Computed values

* Pt5P5HS5Cl2 in Cc, (100) surface: DFT-r2SCAN surface energy 0.0 J/m²
* AlGaZnSiAs4 in I-4, (211) slab: DFT-r2SCAN surface energy 0.8 J/m²
* RuSeS in P2_13, (210) slab: DFT-r2SCAN (remark: may be polar) surface energy 1.5 J/m²
* HfWRe2N6 in C2221, (102) surface: DFT-r2SCAN surface energy 2.5 J/m²
* Re2TlKO8 in Pmn2_1, (101) slab: DFT-r2SCAN surface energy 0.2 J/m²
* alpha-GeSe in Pnma, (201) surface: r²SCAN+rVV10 surface energy 0.3 J/m²
* NiO2 in Fd-3m, (111) surface, no spin: r²SCAN+U surface energy 2.2 J/m²
* Sn2Ag2Te3 in P2_1/c, (021) slab: r²SCAN+rVV10 surface energy 0.4 J/m²